DFT results

Formula & Method & Remark & Result \\
\hline
PbS (110)/InTaO4 (110) heterointerface & r²SCAN+rVV10 with HSE06 band edges & - & barrier height for holes going from PbS to InTaO4 3.17 eV \\
ZnSnP2 (110)/InGaAs2 (112) [zincblende (110)] heterointerface, coincidence cell 2 & r²SCAN+rVV10 with dielectric-dependent hybrid r²SCAN band edges & not checked against measurements & barrier height for holes going from ZnSnP2 to InGaAs2 -0.40 eV; barrier height for electrons going from InGaAs2 to ZnSnP2 0.79 eV \\
I-42d AgGaSe2(103) on I-42d AgGaS2(103) & HSE06 & not checked against measurements & barrier height for holes going from AgGaSe2 to AgGaS2 0.47 eV; barrier height for electrons going from AgGaS2 to AgGaSe2 -0.41 eV \\
CuBr (100)/ZnSiAs2 (100) heterointerface, coincidence cell 3 & r²SCAN+rVV10 with HSE06 band edges & not checked against measurements & barrier height for holes going from CuBr to ZnSiAs2 -0.16 eV; barrier height for electrons going from ZnSiAs2 to CuBr 0.33 eV \\
AlInN2 (100) [wurtzite (11-20)]/CuBSe2 (101) heterointerface & r²SCAN+rVV10 with HSE06 band edges & - & barrier height for holes going from AlInN2 to CuBSe2 -0.66 eV; barrier height for electrons going from CuBSe2 to AlInN2 -0.49 eV \\
Fd-3m Ge(100) on I-42d ZnSiAs2(100), fit 3 & r²SCAN+rVV10 with dielectric-dependent hybrid r²SCAN band edges & this method missed its lab check & barrier height for holes going from Ge to ZnSiAs2 0.93 eV; barrier height for electrons going from ZnSiAs2 to Ge -0.23 eV \\
Ga2AsP (001) [zincblende (100)]/ZnSiAs2 (100) heterointerface, coincidence cell 4 & r²SCAN+rVV10 with HSE06 band edges & not checked against measurements & barrier height for holes going from Ga2AsP to ZnSiAs2 -0.05 eV; barrier height for electrons going from ZnSiAs2 to Ga2AsP 0.01 eV \\
P63/mmc MnTe(10-10) on I4/mcm BaTe2(112) & r²SCAN+rVV10 with HSE06 band edges & - & barrier height for holes going from MnTe to BaTe2 0.11 eV; barrier height for electrons going from BaTe2 to MnTe 0.10 eV \\
Te (10-10)/SrNiF6 (11-20) heterointerface & r²SCAN+rVV10 with HSE06 band edges & - & barrier height for holes going from Te to SrNiF6 3.44 eV; barrier height for electrons going from SrNiF6 to Te 0.01 eV \\
I-43d Bi4Ge3O12(100) on I-42m Cu2ZnGeS4(001) & r²SCAN+rVV10 with HSE06 band edges & - & barrier height for holes going from Bi4Ge3O12 to Cu2ZnGeS4 -2.26 eV \\
GaAs (110)/CdSnP2 (110) heterointerface & r²SCAN+rVV10 with HSE06 band edges & not checked against measurements & barrier height for holes going from GaAs to CdSnP2 0.35 eV; barrier height for electrons going from CdSnP2 to GaAs 0.46 eV \\
MgF2 (100)/monoclinic Al2O3 (100) heterointerface & r²SCAN+rVV10 with HSE06 band edges & - & barrier height for holes going from MgF2 to Al2O3 -2.79 eV; barrier height for electrons going from Al2O3 to MgF2 0.20 eV \\
ZnCO3 (10-14)/CdO (100) heterointerface & r²SCAN+rVV10 with HSE06 band edges & - & barrier height for holes going from ZnCO3 to CdO -1.89 eV; barrier height for electrons going from CdO to ZnCO3 3.07 eV \\
P-4m2 HgCdTe2(100) [zincblende (110)] on F-43m SiGe(110) & r²SCAN+rVV10 with HSE06 band edges & - & barrier height for holes going from HgCdTe2 to SiGe -0.64 eV; barrier height for electrons going from SiGe to HgCdTe2 -1.21 eV \\
BeTe (100)/InGaP2 (001) [zincblende (100)] heterointerface, coincidence cell 4 & r²SCAN+rVV10 with HSE06 band edges & not checked against measurements & barrier height for holes going from BeTe to InGaP2 0.45 eV; barrier height for electrons going from InGaP2 to BeTe 1.05 eV \\
R3m InGaZnO4(11-20) on Pnnm FeAs2(010) & r²SCAN+rVV10 with HSE06 band edges & - & barrier height for holes going from InGaZnO4 to FeAs2 -1.68 eV; barrier height for electrons going from FeAs2 to InGaZnO4 -0.01 eV \\
BeTe (110)/cubic ZnS (110) heterointerface & r²SCAN+rVV10 with HSE06 band edges & - & barrier height for holes going from BeTe to ZnS 1.72 eV \\
CuInS2 (101)/ZnGeP2 (101) heterointerface, coincidence cell 2 & r²SCAN+rVV10 with HSE06 band edges & this method missed its lab check & barrier height for holes going from CuInS2 to ZnGeP2 -0.46 eV; barrier height for electrons going from ZnGeP2 to CuInS2 -1.14 eV \\
GeSe (001)/CdZnTe2 (100) [zincblende (110)] heterointerface & r²SCAN+rVV10 with HSE06 band edges & - & barrier height for holes going from GeSe to CdZnTe2 0.55 eV; barrier height for electrons going from CdZnTe2 to GeSe 0.36 eV \\
F-43m CdSe(110) on I-42d CdSnP2(101) & r²SCAN+rVV10 with HSE06 band edges & - & barrier height for holes going from CdSe to CdSnP2 -0.26 eV; barrier height for electrons going from CdSnP2 to CdSe -0.07 eV \\
YF3 (111)/ScAuSn (110) heterointerface & r²SCAN+rVV10 with HSE06 band edges & - & barrier height for holes going from YF3 to ScAuSn -7.14 eV; barrier height for electrons going from ScAuSn to YF3 3.01 eV \\
trigonal SiO2 (01-11)/SrTe (100) heterointerface & r²SCAN+rVV10 with HSE06 band edges & - & barrier height for holes going from SiO2 to SrTe -3.97 eV; barrier height for electrons going from SrTe to SiO2 1.70 eV \\
BaMgF4 (010)/Ba2ZnN2 (110) heterointerface & r²SCAN+rVV10 with HSE06 band edges & - & barrier height for holes going from BaMgF4 to Ba2ZnN2 -6.49 eV; barrier height for electrons going from Ba2ZnN2 to BaMgF4 1.79 eV \\
AlSb (110)/IrAs3 (110) heterointerface & r²SCAN+rVV10 with HSE06 band edges & - & barrier height for holes going from AlSb to IrAs3 -0.62 eV; barrier height for electrons going from IrAs3 to AlSb 0.21 eV \\
cubic HfO2 (110)/Sr3GeO (100) heterointerface & r²SCAN+rVV10 with HSE06 band edges & - & barrier height for holes going from HfO2 to Sr3GeO -4.45 eV; barrier height for electrons going from Sr3GeO to HfO2 0.33 eV \\
CdSnP2 (100)/AlGaAs2 (001) [zincblende (100)] heterointerface, coincidence cell 4 & r²SCAN+rVV10 with dielectric-dependent hybrid r²SCAN band edges & not checked against measurements & barrier height for holes going from CdSnP2 to AlGaAs2 -0.10 eV; barrier height for electrons going from AlGaAs2 to CdSnP2 -0.67 eV \\
CeO2 (111)/SnS2 (0001) heterointerface & r²SCAN+rVV10 with HSE06 band edges & - & barrier height for holes going from CeO2 to SnS2 0.13 eV; barrier height for electrons going from SnS2 to CeO2 1.33 eV \\
R-3c LaAlO3(11-20) on F-43m ZnTe(110) & r²SCAN+rVV10 with HSE06 band edges & - & barrier height for holes going from LaAlO3 to ZnTe -3.03 eV; barrier height for electrons going from ZnTe to LaAlO3 0.18 eV \\
MgAl2Se4 (0001)/ZnTiO3 (0001) heterointerface & r²SCAN+rVV10 with HSE06 band edges & - & barrier height for holes going from MgAl2Se4 to ZnTiO3 1.46 eV; barrier height for electrons going from ZnTiO3 to MgAl2Se4 -1.34 eV \\
P21/m PbTi3O7(100) on P-4m2 Ga2AsP(100) [zincblende (110)] & r²SCAN+rVV10 with HSE06 band edges & - & barrier height for holes going from PbTi3O7 to Ga2AsP -1.48 eV; barrier height for electrons going from Ga2AsP to PbTi3O7 0.05 eV \\
I-42d CuAlS2(110) on P-3m1 BaMg2As2(0001) & r²SCAN+rVV10 with HSE06 band edges & - & barrier height for holes going from CuAlS2 to BaMg2As2 -0.41 eV; barrier height for electrons going from BaMg2As2 to CuAlS2 1.15 eV \\
I-42d MgSiAs2(110) on I-42d ZnSiAs2(110) & r²SCAN+rVV10 & this method missed its lab check & barrier height for holes going from MgSiAs2 to ZnSiAs2 -0.42 eV; barrier height for electrons going from ZnSiAs2 to MgSiAs2 -0.31 eV \\